Computed values

| crystal | space group | functional | mean distance from Nb to its 10 nearest neighbours [Å] |
|---|---|---|---|
| orthorhombic TaNb2Ge6 | C222, orthorhombic | r²SCAN | 2.794 |